DFT results

Calculations on GaPd2La (space group No. 62) (cell edges a, b, c in order of decreasing length) with DFT-r2SCAN yield a unit-cell edge length a of 7.699 Å, a cell parameter along the b axis of 7.028 Å and a lattice constant c of 5.874 Å.
With DFT (LDA), we obtain for AlN with 8.33% cation-site In doping in the layered-hexagonal (h-BN-type) phase, layers held planar (epitaxially strained to the (0001) plane of the wurtzite phase at +1% biaxial strain, single Al44In4N48 SQS) (remark: not checked against measurements) a cell parameter a of 3.152 Å and a c of 4.421 Å.
With DFT-HSE06, we obtain for wurtzite GaN with Be on 8.33% of the cation sites and O on 8.33% of the anion sites (stress-free, one quasi-random Ga44Be4N44O4 cell) (remark: not checked against measurements) a cell parameter a of 3.165 Å and a c of 5.124 Å.
With r2SCAN+rVV10, we obtain for wurtzite AlN with Sc on 16.7% of the cation sites ((0001) film at -1% biaxial strain, one quasi-random Al40Sc8N48 cell) (remark: not checked against measurements) a cell parameter a of 3.148 Å and a c of 5.040 Å.
With DFT-PBEsol, we obtain for polar orthorhombic (Pca21) ZrO2 with In on 12.5% of the cation sites and Nb on 12.5% of the cation sites (stress-free, one quasi-random Zr24In4Nb4O64 cell) (remark: not checked against measurements) a cell parameter a of 5.263 Å, a cell parameter b of 5.035 Å and a c of 5.071 Å.
Calculations on sphalerite-type GaN with Zn and Ti occupying 16.7% and 16.7% of the cation sublattice, respectively (σ = 0, single SQS configuration, Ga32Zn8Ti8N48) with DFT-r2SCAN (remark: not checked against measurements) yield a cell parameter a of 4.530 Å.
Calculations on rock-salt MgO with 2 Be for Mg in 16 formula units (one quasi-random cell, (001) film at +2% biaxial strain, space group P1, pseudocubic axes a ≤ b) with DFT-PBEsol (remark: not checked against measurements) yield a lattice parameter along the a axis of 4.268 Å, a unit-cell edge length b of 4.283 Å, a lattice constant c of 4.132 Å, a V_cell/Z of 18.88 Å3 and a max(abs(α − 90°), abs(β − 90°), abs(γ − 90°)) of 0.6 °.
With DFT-PBEsol, we obtain for a rutile TiO2/SnO2 (001) superlattice (2/2 cation-plane stacking, stress-free, P-421m symmetry, parent rutile axes (a ≤ b)) (remark: not checked against measurements) a lattice parameter along the a axis of 4.673 Å, a unit-cell edge length b of 4.673 Å, a lattice constant c of 3.095 Å and a V_cell/Z of 33.79 Å3.
With r2SCAN+rVV10, we obtain for GaN with 33.3% cation-site Y doping in the layered-hexagonal (h-BN-type) phase, layers held planar (epitaxially strained to the (0001) plane of the wurtzite phase at -3% biaxial strain, single Ga32Y16N48 SQS) (remark: not checked against measurements) a cell parameter a of 3.296 Å and a c of 5.894 Å.
Calculations on h-BN-like bulk GaN (layers kept flat) with 16.7 cat.% Sc overall and alternating Sc-containing and Sc-free basal planes (relaxed lattice, Ga40Sc8N48 simulation cell) with DFT-PBEsol yield a cell parameter a of 3.387 Å and a c of 4.590 Å.
With r2SCAN+rVV10, we obtain for Zn-Zr co-doped wurtzite GaN with 16.7% Zn and 16.7% Zr on the cation sites (film orientation (0001), 0% biaxial strain, Ga32Zn8Zr8N48 simulation cell, one quasi-random structure) (remark: not checked against measurements) a cell parameter a of 3.267 Å and a c of 5.213 Å.
With r2SCAN+rVV10, we obtain for the perovskite polymorph of PbZrO3 (R3c, stress-free, axes apc ≤ bpc ≤ cpc) a lattice parameter along the a axis of 4.152 Å, a unit-cell edge length b of 4.152 Å, a lattice constant c of 4.153 Å and a V_cell/Z of 71.61 Å3.
With DFT-PBEsol, we obtain for wurtzite AlN with 16.7% Y on the cation sublattice, the Y atoms filling neighboring basal planes in turn (relaxed lattice, Al40Y8N48 simulation cell) (remark: not checked against measurements) a cell parameter a of 3.212 Å and a c of 5.167 Å.
With DFT-PBEsol, we obtain for perovskite SrTiO3 with 2 N for O and 1 O vacancy in 8 formula units (lowest arrangement found, stress-free, space group P1, pseudocubic axes a ≤ b ≤ c) (remark: not checked against measurements) a lattice parameter along the a axis of 3.891 Å, a unit-cell edge length b of 3.903 Å, a lattice constant c of 3.909 Å, a V_cell/Z of 59.35 Å3, an average cation–anion–cation bond angle between linked octahedra of 171.2 ° and a max(abs(α − 90°), abs(β − 90°), abs(γ − 90°)) of 0.1 °.
With DFT-HSE06, we obtain for charge-compensated Y/Ga co-doped polar orthorhombic Hf0.5Zr0.5O2 (Pca2_1) with Y on 3.12% and Ga on 3.12% of cation sites and vacancies on 1.56% of O sites (σ = 0, single SQS configuration, Hf15Zr15YGaO63) (remark: not checked against measurements) a cell parameter a of 5.253 Å, a cell parameter b of 5.052 Å and a c of 5.084 Å.
With r2SCAN+rVV10, we obtain for a rutile TiO2/ZrO2 (001) superlattice (2/1 cation-plane stacking, stress-free, C2/c symmetry, parent rutile axes (a ≤ b)) (remark: not checked against measurements; the rutile cell can't hold a distortion that may lower it; its symmetry isn't settled) a lattice parameter along the a axis of 4.675 Å, a unit-cell edge length b of 4.675 Å, a lattice constant c of 3.055 Å, a V_cell/Z of 33.39 Å3 and a max(abs(α − 90°), abs(β − 90°), abs(γ − 90°)) of 0.1 °.